Computed values

Within r²SCAN, Ta8CuAuGa2 [P422] is found to have a computed band-gap energy of 0.00 eV. Within r²SCAN, BaCuAs [I41md] is found to have a computed band-gap energy of 0.23 eV. The (100) surface of GaAl2BN4 [I-4] (10.6 Å film) was studied in HSE (remark: doubtful: a missing or small moment may come from starting with too little spin, or none), where its computed band-gap energy equals 0.45 eV. Within HISS, CaSn2Te3 (11-20) [P-3m1] (6.7 Å thick) is found to have a computed band-gap energy of 0.58 eV. Within rVV10, a nanosheet of MnPSe4 [C2/m] (1-layer slab) is found to have a computed band-gap energy of 0.00 eV. Sc3BC3 (110) [P4/mmm] (4.7 Å thick) was studied in HSE, where its computed band-gap energy equals 0.52 eV. Pt2NiCu3 (001) [I41/amd] (5.5 Å thick) was studied in HSE, where its computed band-gap energy equals 0.00 eV. Within HLE16, In2Al3P3Sb2 (11-20) [R3m] (4.2 Å thick) is found to have a computed band-gap energy of 2.26 eV. LaRh2Si2N (100) [I4/mmm] (4.0 Å thick) was studied in HSE12s, where its computed band-gap energy equals 0.00 eV. Within GGA-PBEsol, the (10-10) surface of Cs2ThI6 [P-3m1] (21.7 Å film) is found to have a computed band-gap energy of 3.08 eV. Within HSE, FeCo3Ni2 [P-1] is found to have a computed band-gap energy of 0.00 eV. Within HSE03, a nanosheet of BiSbTe3 [R3m] (number of layers: 2) is found to have a computed band-gap energy of 0.75 eV. Within sX-LDA, a nanosheet of Hf3Zr2S4Se6 [Cm] (1-layer slab) is found to have a computed band-gap energy of 1.04 eV. In3GaP3Sb [Amm2] was studied in GGA-PBEsol (remark: doubtful: the gap is so narrow that the bands may be crossed or inverted), where its computed band-gap energy equals 0.14 eV. Ga2AsBi (110) [I-42d] (6.4 Å thick) was studied in HSE12s+SOC, where its computed band-gap energy equals 0.25 eV. TiSiC2 [R3m] was studied in sX-LDA, where its computed band-gap energy equals 1.40 eV. Within DFT-LDA, ZrTi3C2S2 [P3m1] is found to have a computed band-gap energy of 0.00 eV. Within r2SCAN+rVV10, a nanosheet of ZrSnS3Se [Cm] (number of layers: 2) is found to have a computed band-gap energy of 0.47 eV. Ba8Au2P2TeSeS2 [Pm] was studied in HSE, where its computed band-gap energy equals 0.98 eV. Within HISS, SrVAlS4 [P4/nbm] is found to have a computed band-gap energy of 3.16 eV. Within HISS, SrCaMgAsSb (110) [Cmc21] (8.7 Å thick) is found to have a computed band-gap energy of 1.39 eV. The (110) surface of Ta2W2VC5 [I4/mmm] (6.5 Å film) was studied in r²SCAN, where its computed band-gap energy equals 0.00 eV. In experiments on BeS (F-43m), the band gap is 5.5 eV. Within GGA-PBEsol, BeS [P42/mnm] is found to have a computed band-gap energy of 3.11 eV. Within HSE, the (10-10) surface of Co3AuSn2 [P-3m1] (3.7 Å film) is found to have a computed band-gap energy of 0.00 eV.